formula & space group & system & method & remark & result \\
\hline
PdPtSb2 & P-3m1 & (10-10) surface, 10.7 Å film & v2-sregTM & - & work function Φ 4.63 eV \\
Y2Lu2As2SbBi & P2/m & - & r2SCAN & - & V/N 26.7 A^3/atom \\
BiGa2Mg4SbN8 & Pm & - & HSE06 & - & calculated energy gap 1.41 eV \\
SrCoSeO6 & P312 & (11-20) surface, 4.9 Å film & PBEsol & - & surface energy per unit area 0.73 J/m^2 \\
NbGe & - & (001) film, about 10 Å thick, with Mn for the outermost Nb & MS-PBEl & - & work function Φ 4.18 eV \\
Ti13Ni2 & P-1 & - & PBEsol & - & V/N 15.7 A^3/atom \\
CuMg2Ca2P3 & P63/mmc & neutral Mg antisite on the Cu site (MgCu), 48-atom cell & HSE06 & doubtful & calculated widest band gap in the vicinity of the Fermi level 1.070 eV \\
Al2GaIn2B3P8 & P222 & - & HSE06 & - & calculated energy gap 1.34 eV \\
AgPd3La2P4 & P-4m2 & - & HSE03 & - & DOS near EF (about ±0.4 eV) 0.270 states/eV per atom \\
Fe2PdNi & I4/mmm & (100) surface, 5.4 Å film & PBEsol+DMFT & - & maximum PM-phase persistent d-shell moment 2.809 μ_B; maximum instantaneous local moment of a d shell 2.929 μ_B \\
PdPtSe4 & C2/m & nanosheet, 1 layer & rVV10 & - & E_vac − E_CBM 5.04 eV \\
RbHS (rubidium hydrosulfide) & P21/m & neutral interstitial H (H_i), 36-atom cell & PBEsol & - & largest host-atom relaxation distance 1.162 Å \\
Cu2CoGeS4 & I-42m & Ga substituting for Ge, 1 in 4 & r2SCAN & not the ground state & substitutional energy -0.97 eV \\
Ga2Cd3GeO8 & Cm & neutral Cd vacancy defect (VCd) (site 3 of 3), 28-atom cell, from the pure elements & SevenNet-0 (machine-learned potential) & - & ΔEf 4.42 eV \\
Co4PtPdFe4Mn2 & C2/m & - & r2SCAN & - & theoretical density 9.487 g/cm³; ⟨dNN⟩ 2.464 Å; lattice constant a 8.279 Å; length of lattice vector b 5.949 Å; c 6.523 Å; lattice angle β of the conventional cell 108.5 ° \\
FeZr2Hf4As2 & Amm2 & - & PET-OMat-S (machine-learned potential) & - & bulk modulus 126 GPa \\
GeSi3C & R-3m & neutral C antisite on the Ge site (CGe), 40-atom cell & r2SCAN & - & DOS near EF (about ±0.4 eV) 0.089 states/eV per atom \\
SnHg3S4 & P-43m & - & HISS+SOC & - & calculated energy gap 1.18 eV \\
(11-20) Zr2SbP surface & P63/mmc & 9.5 Å film & BEEF-vdW & doubtful: it includes the strain energy of another functional's geometry & surface energy per unit area 1.58 J/m^2 \\
sudovikovite (platinum diselenide) & - & vanadium on the Pt site, 1 in 9 & r2SCAN+D3(BJ) & - & substitutional energy -0.63 eV \\
(100) Al4RhRu3 surface & I4/mmm & 10.5 Å film & HSE06 & doubtful: it includes the strain energy of another functional's geometry & surface energy per unit area 2.51 J/m^2 \\
PtSrTeO6 & P312 & - & r2SCAN+rVV10 & - & CBM effective mass 2.56 m0 \\
Sn2CuAu8 & Immm & neutral Cu antisite on the Au site (CuAu) (12-fold site), 33-atom cell & HSE06 & - & DOS near EF (about ±0.4 eV) 0.246 states/eV per atom \\
Zn2Ag2La & - & (100)-oriented film, about 8 Å thick (on the ordered crystal's own axes), with Hg for the outermost Ag & HISS & - & work function Φ 3.66 eV \\